Simulation summary

Q: What does optB88-vdW//rev-vdW-DF2 give for dissociation of adsorbed cyclo[CH2CH2CH2CH2CHCH] into cyclo[CH2CH2CH2CHCHCH]* and H* on Ru(10-11) (remark: not checked against measurements)?
A: The reaction energy relative to isolated adsorbed species, without coadsorbate interactions is -0.37 eV.

Task: estimate the RPBE//rev-vdW-DF2 result for the CF2/Ir(111) adsorption system (remark: the same calculation in rev-vdW-DF2 missed its lab check).
Answer: formation energy referenced to gas-phase HF, CH4 and H2 2.62 eV

Task: estimate the harmonic transition-state theory on optB88-vdW//rev-vdW-DF2 result for the elementary step CH3NC* + O* → CH2NC* + OH* on Co(0001) (remark: the same calculation in rev-vdW-DF2 missed its lab check on barriers).
Answer: base-10 logarithm of the per-site forward rate constant in s⁻¹ at 200 °C and unit coverages -0.3, base-10 logarithm of the per-site forward rate constant in s⁻¹ at 300 °C and unit coverages 1.7, base-10 logarithm of the per-site forward rate constant in s⁻¹ at 400 °C and unit coverages 3.1 and base-10 logarithm of the per-site reverse rate constant in s⁻¹ at 300 °C and unit coverages 8.7

Task: estimate the r²SCAN-D4//ωB97X-D3(BJ) result for the gas-phase electron-impact dissociative ionization W(CF3)Cl5 + e⁻ → CF3⁺ + WCl5 + 2e⁻ (remark: not checked against measurements).
Answer: Eth (thermochemical, 0 K) 10.12 eV

Task: estimate the harmonic transition-state theory on r²SCAN+rVV10//rev-vdW-DF2 result for the reaction MoO2Br2* → MoOBr2* + O* on Mo(110) precovered with 5.3 Br per nm² (1.12 nm² cell) (remark: the same calculation in rev-vdW-DF2 missed its lab check on clean surfaces' barriers; the layer rearranges into a higher form than its reference, and a lower one may exist; the saddle has no imaginary mode on a rigid slab; may be too fast, as any rise to the separated fragments isn't counted).
Answer: lg(k_fwd/s⁻¹) at 200 °C 11.1, lg(k_fwd/s⁻¹) at 300 °C 11.4 and lg(k_fwd/s⁻¹) at 400 °C 11.6

Task: estimate the HSE06 ΔSCF on r²SCAN+rVV10 geometries result for an O atom (bonded to C, and to Hf of the surface) of intact adsorbed EtCOOH on non-crystalline HfO2 carrying 6.7 OH per nm² of surface (coverage 0.84 per nm²) (remark: its lab check passed, but had no case like this; one small patch, and a learned potential made the glass).
Answer: O 1s binding energy (referenced to the vacuum level of the adsorbate-free surface, calibrated to one measured line) 537.33 eV and O 1s BE shift from the substrate signal 2.98 eV

Task: estimate the r²SCAN with a full core hole result for an O atom (neighbours In at 2.11 Å (which has 5 O), In at 2.25 Å (6 O), In at 2.27 Å (6 O), In at 2.39 Å (6 O)) in a-InGaZnO4 model prepared by cooling at 270 K/ps (defect-free, quenched sample 3, 1 eV broadening, energy scale calibrated to ZnO's measured peak) (remark: not checked against measurements; a learned potential made the glass).
Answer: peak absorption cross section at the oxygen K edge (1st peak out of 3) 1.19 Mb, σ_peak (O K-edge, 2nd of 3 peaks) 0.91 Mb and σ_abs at the 3rd of 3 O K-edge peaks 0.37 Mb

Q: What does RPBE give for Bi in fcc Cu: grain-boundary diffusion, Σ9 (221)[1-10] symmetric tilt (remark: the same calculation in r2SCAN missed its lab check; may depend on the cell's width)?
A: The migration barrier of the Bi_Cu–V_Cu complex in the [11-4] direction is 1.52 eV and the diffusion barrier of the Bi interstitial or interstitialcy along [1-10] is 0.45 eV.

Task: estimate the r2SCAN result for interstitial Ag in wurtzite GaN (P63mc) (in its lowest form at each charge) (remark: not checked against measurements).
Answer: relaxation volume ΔV_rel of the +1 charge state, Fermi energy at the valence band edge 19.9 Å3, V_rel (q = +1, EF = CBM) 25.6 Å3, slope of defect formation energy vs. (001) biaxial tensile strain, charge state +1, Fermi level at VBM -335 meV/%, minimum ∂E_form/∂ε over orientations, uniaxial tension along [100] with lateral relaxation, charge state +1, Fermi level at Ev -118 meV/% and max. dE_f/dε over orientations (uniaxial stress ∥ [100], tensile ε > 0, q = +1, EF = E_VBM) -102 meV/%

Task: estimate the rev-vdW-DF2//r²SCAN+rVV10 result for the reaction Si-H* + SiH3Cl → Si-SiH2Cl* + H2 on Si(110), with one H on each top Si atom (1.25 nm² cell) (remark: not checked against measurements).
Answer: ΔE, separated reactants → adsorbed products -0.23 eV, overall energy change of reaction from isolated reactants to isolated products -0.18 eV and ΔE_des (gaseous product) 0.05 eV

Task: estimate the r²SCAN-D4//PBE0-D3(BJ) result for the gas-phase reaction MoCl5(NCO) → MoCl5 + NCO (remark: not checked against measurements).
Answer: bond dissociation enthalpy (BDE) at 298 K 195.0 kJ mol⁻¹

Task: estimate the HSE06-D3//r²SCAN+rVV10 result for SiCl4 on β-Si3N4(0001) with surface coverages of 6.0 NH2/nm² and 6.0 NH/nm² (coverage 0.67 per nm², intact) (remark: not checked against measurements).
Answer: adsorption energy (negative if bound) -0.65 eV